trigonal C2 Ga2 Nb3 V1 (P3m1)
functional: SevenNet-0 (machine-learned potential)
stiffness matrix element C44: 53.07 GPa
Poisson's ratio (Voigt–Reuss–Hill average): 0.368
longitudinal wave speed c_L in a polycrystal: 5.645 km s⁻¹
polycrystalline shear wave velocity: 2.582 km s⁻¹
elastic Debye temperature θ_D: 357.9 K

tetragonal As2 Ba2 Cd2 O1 (I4/mmm)
functional: MACE-MPA-0 (machine-learned potential)
stiffness matrix element C44: 16.76 GPa
Poisson's ratio (Voigt–Reuss–Hill average): 0.305
longitudinal wave speed c_L in a polycrystal: 3.487 km s⁻¹
polycrystalline shear wave velocity: 1.848 km s⁻¹
elastic Debye temperature θ_D: 206.8 K

cubic As1 Br3 Sr3 (Pm-3m)
functional: DFT-PBEsol
stiffness matrix element C44: 13.33 GPa
Poisson's ratio (Voigt–Reuss–Hill average): 0.244
longitudinal wave speed c_L in a polycrystal: 3.831 km s⁻¹
polycrystalline shear wave velocity: 2.230 km s⁻¹
elastic Debye temperature θ_D: 227.8 K

tetragonal Pt5 Te1 Y1 (P4/mmm)
functional: PET-OMat-S (machine-learned potential)
stiffness matrix element C44: 39.09 GPa
Poisson's ratio (Voigt–Reuss–Hill average): 0.364
longitudinal wave speed c_L in a polycrystal: 3.702 km s⁻¹
polycrystalline shear wave velocity: 1.713 km s⁻¹
elastic Debye temperature θ_D: 216.5 K